At the DFT (r2SCAN) level, a Ga atom (bonded to 4 O; to 5 O without the defect; 3.40 Å from the defect) at interstitial H (charge +1; as a hydroxyl; nearest metals Zn at 2.6 Å, Zn at 2.6 Å, Zn at 2.7 Å, Zn at 3.1 Å and Ga at 3.4 Å) in a-Ga-Zn-O (cation ratio Ga:Zn = 1:5) (remark: such values missed their lab check; a learned potential made the glass; includes a lasting rearrangement of the glass) shows a ⁷¹Ga quadrupolar coupling constant C_Q of 14.1 MHz and an electric-field-gradient (EFG) asymmetry η of 0.35.

At the rev-vdW-DF2 level, the reaction CH2N* → HCN* + H* on Ru/Si-terminated CsCl-type RuSi(110) precovered with 14.4 Si per nm² (0.97 nm² cell) (remark: this method missed its lab check on clean surfaces' barriers) shows an intrinsic activation energy of the surface step, from the adsorbed reactant of 1.93 eV and a transition-state destabilization relative to the clean surface, both energies referenced to the gas (positive = less stable) of 0.03 eV.

According to transition-state theory on r2SCAN+rVV10, one Ir adatom on strained Au(111) (ε_xx = ε_yy = +1.5%) (remark: not checked against measurements; functionals disagree on its spin) has a hop frequency per pathway in the easiest direction at 25 °C of 2.4e+10 s⁻¹ and a hop frequency per pathway in the easiest direction at 100 °C of 6.1e+10 s⁻¹.

According to LC-ωPBE-D3(BJ)/SMD//B3LYP-D4, the aqueous H2O + Si(OH)3(Si(GeH3)(SiH3)2) reaction that gives Si(OH)4 + SiH(GeH3)(SiH3)2 (undissociated species, c = 1 mol/L, pure H2O as implicit solvent only) (remark: checked against only a few measurements) has a free-energy change ΔG from reactants to products at 25 °C of -99.5 kJ/mol.

At the PBE0-D3(BJ) on r2SCAN+rVV10 geometries level, one HF molecule in amorphous SiO2 of ordinary density, built by bond switching (at one cell's lowest site, centred 2.64 Å from the nearest atom of the undisturbed glass, closest contact H to O 1.75 Å) (remark: not checked against measurements; the glass is a bond-switching model) shows an E_sol (vs. free gas, < 0 if bound) of -0.39 eV.

According to r2SCAN+rVV10//rev-vdW-DF2, the reaction Ru(cymene)(chd)* → Ru(cyclo[CH2CHCHCHCHCH])(cymene)* + H* on Ru(0001) precovered with 5.7 CO per nm² (1.59 nm² cell, chd: 1,3-cyclohexadiene, cymene: p-cymene) (remark: the same calculation in rev-vdW-DF2 missed its lab check on clean surfaces' barriers) has an intrinsic activation energy of the surface step, from the adsorbed reactant of 0.81 eV and a transition-state destabilization relative to the clean surface, both energies referenced to the gas (positive = less stable) of -0.31 eV.

According to DD-PBE0 on HSE06 geometries, the gallium–scandium complex (Ga_Zr–Sc_Zr) in baddeleyite (ZrO2) (charge -1, spin 1/2, about C1 symmetry, nucleus: Sc with 7 O at 2.06 to 2.29 Å, part of the defect, 2.29 Å from the atom with the most spin) (remark: this charge is never the stable one) has a Voronoi atomic spin population ρ of -0.008 electrons.

According to DFT (PBEsol), ZB GaN containing 4.17% zinc and 4.17% germanium (cation basis) (fully relaxed Ga44Zn2Ge2N48 supercell, one special quasi-random structure) (remark: not checked against measurements) has a relative energy (wurtzite phase = 0) of 16.7 meV per formula unit.

According to harmonic transition-state theory on r2SCAN+rVV10//rev-vdW-DF2, the reaction Ti(N(CH3)2)3(Cp)* → Ti(CH3NCH2)(N(CH3)2)2(Cp)* + H* on Si-terminated C54-TiSi2(111) precovered with 8.8 Cl per nm² (1.82 nm² cell) (remark: the same calculation in rev-vdW-DF2 missed its lab check on clean surfaces' barriers; the surface itself rearranges; the layer rearranges into a lower form than its reference; an adsorbed state may be short-lived; counts from the reactant's rearranged layer; may include a further rebuilding of the surface; only an estimate, as no saddle converged; may be too fast, as any rise to the separated fragments isn't counted) has a decadic logarithm of the forward rate coefficient in s⁻¹ at 200 °C of 9.7, a decadic logarithm of the forward rate coefficient in s⁻¹ at 300 °C of 10.0 and a decadic logarithm of the forward rate coefficient in s⁻¹ at 400 °C of 10.3.

At the HSE06 ΔSCF on r2SCAN geometries level, a Ga atom (with a share of the trapped electrons; neighbours O at 1.85, 1.90 and 1.94 Å; nearest metal Ga at 2.41 Å; 1.57 Å from the defect) at an O vacancy (charge 0; the missing O was bonded to 2 Ga and 1 Zn; nearest metals Ga at 1.4 Å, Ga at 1.6 Å, Zn at 2.3 Å, Ga at 2.8 Å and Ga at 3.2 Å) in a-Ga-Zn-O (cation ratio Ga:Zn = 5:1) (remark: not checked against measurements; a learned potential made the glass) shows a Ga 2p core-level shift (CLS) from the mean Ga binding energy in the pristine film of -0.45 eV.

At the DFT (r2SCAN) level, an O atom (bonded to 1 Ga and 4 Zn; to 1 Ga and 3 Zn without the defect; 3.38 Å from the defect) at interstitial H (charge +1; as a hydroxyl; nearest metals Ga at 2.5 Å, Zn at 2.5 Å, Zn at 2.8 Å, Ga at 3.0 Å and Zn at 3.3 Å) in a-Ga-Zn-O (cation ratio Ga:Zn = 1:2) (remark: not checked against measurements; a learned potential made the glass; includes a lasting rearrangement of the glass; without the cell's charged background, about 0.2 eV higher per unit of positive charge; with the core hole its sign may differ) shows an initial-state O 1s core-level shift (CLS) from the mean O binding energy in the defect-free film of -0.01 eV and an initial-state O 1s core-level binding energy shift relative to the same atom in the defect-free structure of 0.01 eV.

According to r2SCAN+rVV10, the band of the O-H stretch of hydrogen-bonded OH bonded to Al and Hf (one mode per cell) at the reacting site after the step O-H* + HfCl4 → O-HfCl3* + HCl on OH/H-terminated AlN(10-10) (one OH on each surface Al, one H on each surface N) (slab model with a cell area of 0.9 nm²) (remark: not checked against measurements; the product may have lower forms) has an infrared intensity per cell for polarization perpendicular to the surface of 0.1 km/mol.

According to r2SCAN-D4/SMD//B3LYP-D4, HF-induced Ge–H bond breaking in the SiGe model cluster Ge(GeH3)(SiH3)2–H in water (direct mechanism with no adduct intermediate, 3 additional explicit waters, etchant concentration 1 mol/L) (remark: this method missed its lab check) has a ΔG(separated reactants → reactant complex) at 25 °C of 30.7 kJ/mol, an activation free energy ΔG‡ for Ge–H scission with Ge–F bond formation and H transfer at 25 °C (referenced to infinitely separated reactants) of 135.5 kJ/mol and a free energy of the product complex with respect to the isolated reactants at 25 °C of 28.9 kJ/mol.

At the hybrid DFT (HSE06) level, a molybdenum substitutional on zirconium in tetragonal ZrSiO4 (I4_1/amd) shows a distance between Mo and its nearest neighbor O in the +2 charge state of 1.97 Å, a Δr(Mo) from the lattice site, q = +2 of 0.00 Å, a distance between Mo and its nearest neighbor O in the +1 charge state of 2.06 Å, a Δr(Mo) from the lattice site, q = +1 of 0.00 Å, a distance between Mo and its nearest neighbor O in the 0 charge state of 2.04 Å and a Δr(Mo) from the lattice site, q = 0 of 0.20 Å.

At the r2SCAN+rVV10 + harmonic transition-state theory on rescaled r2SCAN geometries and vibrations level, C_i migration in hexagonal Ta5N6 (P6_3/mcm) (C sitting on an N site, N displaced, lowest-diffusivity direction, parallel to [001]) (remark: not checked against measurements; the real crystal is probably full of vacancies, unlike this ideal one; most of the impurity would be trapped at vacancies, so a measured diffusivity would be lower) shows a common logarithm of the diffusion constant in m² s⁻¹ at 100 °C of -54.9, a common logarithm of the diffusion constant in m² s⁻¹ at 400 °C of -33.0, a common logarithm of the diffusion constant in m² s⁻¹ at 800 °C of -22.9, an effective activation energy of diffusivity, −k_B d(ln D)/d(1/T), at 400 °C of 3.62 eV and a log₁₀ of the diffusivity prefactor in m²/s at 400 °C of -5.9.

At the ωB97X-D3(BJ) level, the gas-phase abstraction Ni(EtCp)2 + CH3 → Ni(cyclo[C(CH2CH2)CHCHCHCH])(EtCp) + CH4 (remark: spin-contaminated) shows an entropy change from separated reactants to the transition state on the doublet potential energy surface at 298 K and 1 bar of -148.8 J/(mol K) and a ΔZPE‡ (doublet, relative to separated reactants) of -3.3 kJ/mol.

According to DFT (r2SCAN), a Zn atom (bonded to 4 O; to 5 O without the defect; 3.91 Å from the defect) at an O vacancy (charge +2; the missing O was bonded to 4 Zn; nearest metals Zn at 2.0 Å, Zn at 2.1 Å, Zn at 2.3 Å, Zn at 2.5 Å and Zn at 3.3 Å) in a-In-Zn-O (cation ratio In:Zn = 1:5) (remark: not checked against measurements; a learned potential made the glass; includes a lasting rearrangement of the glass; without the cell's charged background, about 0.2 eV higher per unit of positive charge; with the core hole its sign may differ) has an initial-state Zn 1s core-level shift (CLS) from the mean Zn binding energy in the defect-free film of -0.15 eV and an initial-state Zn 1s core-level binding energy shift relative to the same atom in the defect-free structure of 0.35 eV.

According to r2SCAN molecular dynamics, a recoil event initiated on the molybdenum sublattice of MoS2 (2H polytype (6 S neighbours), 150-atom box at 0 K on the r2SCAN+rVV10 lattice, knock-on velocity parallel to [0.69 0.31 -1 -0.51], 31° from head-on at a bonded neighbour, clearing the S atom 2.1 Å ahead by 1.2 Å) has a highest kinetic energy reached by any atom except the primary knock-on atom after a recoil of 6.91 eV of 1.6 eV, a highest kinetic energy reached by any atom except the primary knock-on atom after a recoil of 11.9 eV of 3.0 eV, a highest kinetic energy reached by any atom except the primary knock-on atom after a recoil of 14.3 eV of 3.6 eV, a highest kinetic energy reached by any atom except the primary knock-on atom after a recoil of 17.2 eV of 4.5 eV, a highest kinetic energy reached by any atom except the primary knock-on atom after a recoil of 20.6 eV of 5.5 eV and a highest kinetic energy reached by any atom except the primary knock-on atom after a recoil of 22.6 eV of 6.1 eV.

According to ωB97M-V//ωB97X-D3(BJ), the gas-phase abstraction Ni(EtCp)2 + CH3 → Ni(cyclo[C(CHCH3)CHCHCHCH])(EtCp) + CH4 (remark: spin-contaminated) has a κ_Eck at 100 °C for the highest-lying TS of 3.8, a κ_Eck at 200 °C for the highest-lying TS of 2.2, a κ_Eck at 300 °C for the highest-lying TS of 1.7 and a κ_Eck at 400 °C for the highest-lying TS of 1.5.

At the r2SCAN with a full core hole level, an O atom (neighbours Ga at 1.92 Å (which has 3 O), In at 2.15 Å (5 O), In at 2.23 Å (6 O), In at 2.39 Å (6 O); 3.2 Å from the defect) at an O vacancy (charge 0; the missing O was bonded to 1 In, 1 Ga and 1 Zn; nearest metals Ga at 1.5 Å, In at 1.9 Å, Zn at 2.5 Å, Ga at 3.4 Å and Zn at 3.5 Å) in non-crystalline In–Ga–Zn oxide with [In]:[Ga]:[Zn] = 2:1:1 (1 eV smearing, energy calibration from the experimental ZnO peak position) (remark: such values missed their lab check; a learned potential made the glass) shows an oxygen K-edge photoabsorption onset (defined by σ reaching 0.25 Mb) of 531.49 eV, a center of gravity of the O K-edge absorption from 528 to 548 eV of 538.43 eV, an energy of the 1st of 3 peaks in the oxygen K-edge X-ray absorption spectrum of 533.7 eV, an O K-edge absorption peak energy (2nd of 3 peaks) of 537.9 eV and an O K-edge photoabsorption peak location (no. 3 of 3) of 545.9 eV.

At the ωB97M-V//ωB97X-D3(BJ) level, the initial complex formed between SiH(CH3)3 and GeH2 in the gas phase en route to the insertion product CH3GeH2SiH(CH3)CH3 (spin singlet) (remark: not checked against measurements) shows a H − H(separated reactants) at 298 K of -51.5 kJ/mol.

According to r2SCAN molecular dynamics, one impact of a neutral 50 eV Kr atom on HfO2(-111) (monoclinic, fluorinated, 18.3 F/nm²) (straight down the normal, aimed 1.14 Å off the F atom sitting 1.0 Å above the top and 1.30 Å off the Hf atom sitting 0.5 Å below the top, slab at 0 K) (remark: one trajectory, not a mean) has a max. recoil energy (target F atoms) of 7.30 eV.

According to DFT (PBEsol), cubic HfN (Fm-3m) (under (111)[11-2] shear, all other stress components relaxed) has a shear force per unit deformed area at 1.4% shear strain of 2.80 GPa, a shear force per unit deformed area at 3.5% shear strain of 6.93 GPa, a shear force per unit deformed area at 7% shear strain of 13.3 GPa, a shear force per unit deformed area at 10.5% shear strain of 19.7 GPa, a shear force per unit deformed area at 14% shear strain of 25.6 GPa and a shear force per unit deformed area at 17.5% shear strain of 30.7 GPa.

According to B3LYP-D4/C-PCM with no outer waters, aqueous [TiCl3(OH)(H2O)2]⁻ (octahedral, doublet) has a maximum harmonic vibrational wavenumber of 3822 cm^-1.

According to HSE06 on r2SCAN geometries, an O atom (bonded to 3 Ga; 2.74 Å from the defect) at an O vacancy holding two H (charge 0; as two H on metals; the missing O was bonded to 3 Ga; nearest metals Ga at 1.9 Å, Ga at 2.2 Å, Ga at 2.6 Å, Ga at 2.7 Å and Ga at 2.9 Å) in amorphous Ga2O3 (remark: such values missed their lab check; a learned potential made the glass) has a C_Q(¹⁷O) of 3.60 MHz.

According to DFT (PBEsol), Sc at the coincidence-site interface formed by joining Cu(111) to Ru(0001) (0.72 nm² of interface per solute atom, supercell with 13:12 surface cells, rotation angle 16.1°, in-plane strains in Ru of -2.7% and -2.7%) (remark: not checked against measurements; an idealized interface, with no sites tried inside the Ru) has a segregation energy at the preferred site with respect to the substitutional position in bulk Cu (negative = exothermic) of -0.65 eV.

At the LAK on r2SCAN geometries level, an O atom (bonded to 4 In; 3.66 Å from the defect) at two interstitial H from a split H2 (charge 0; as one H on metal and a hydroxyl; the metals nearest to either H are In at 1.7 Å, In at 2.7 Å, In at 2.8 Å, In at 2.9 Å and In at 3.2 Å) in amorphous In2O3 (remark: such values missed their lab check; a learned potential made the glass; includes a lasting rearrangement of the glass) shows a C_Q(¹⁷O) of 1.92 MHz.

According to RPBE//rev-vdW-DF2, the dissociation of adsorbed SiH4 into adsorbed SiH3 and H on the Br-covered, Si-terminated TaSi2(10-12) surface (7.9 Br nm⁻²) (periodic surface cell of 1.53 square nanometres) (remark: the surface itself rearranges; an adsorbed state may be short-lived; the layer has a lower arrangement that the search missed; the layer rearranges into a higher form than its reference, and a lower one may exist; may include a further rebuilding of the surface; getting through the layer probably has a higher barrier) has a reverse reaction barrier with respect to separately adsorbed products of 0.59 eV.

According to r2SCAN on HSE06 geometries, the nitrogen–vacancy complex (N_C–Va_C) in diamond (C) (charge 0, spin 1/2, about Cs symmetry, nucleus: C with 4 C at 1.53 to 1.55 Å, 2.42 Å from the atom with the most spin, mean of 2 alike, the lower in isotropic coupling's size of 2 such) (remark: may be spin-contaminated) has a Voronoi atomic spin population ρ of 0.039 electrons.

According to hybrid DFT (HSE06), a vacancy of N next to interstitial H in beta-Si3N4 (P63/m) (on the N site with 3 Si neighbours at a mean 1.74 Å, net spin 0 μB at charge 0 and 1 μB at charge -1, in a metastable form at charge 0) (remark: one charge is never the lowest (negative U); such energies were too low in their lab check) has a vertical PL energy, conduction band electron captured by the defect at q = 0 of 0.47 eV, a vertical photoionization energy for electron emission from charge state -1 of 3.35 eV, a vertical emission energy for radiative hole capture at charge state -1 of 2.42 eV and an E_opt (vertical), hole photoionization to the valence band from charge 0 of 5.30 eV.

At the rev-vdW-DF2//r2SCAN+rVV10 level, the reaction Al(dmae)* + 2 F* → Al vacancy + AlF2(dmae)(g) (dmae = 2-dimethylaminoethoxide) at a top Al atom (originally bonded to 6 F) on α-AlF3(01-12), six-coordinated site (in-plane supercell area: 1.92 nm2) (remark: not checked against measurements) shows a desorption energy (E_des) of the etch product of 4.74 eV.

According to PBEsol on r2SCAN geometries, an Nb atom inserted into amorphous Cu50Zr50 (relaxation started from the biggest holes in the network, averaged over sites) (remark: the same calculation in r2SCAN missed its lab check; a learned potential made the glass; other atoms move most in some hops; single hops understate the barrier to diffusion) has a smallest single-jump activation barrier of 0.75 eV.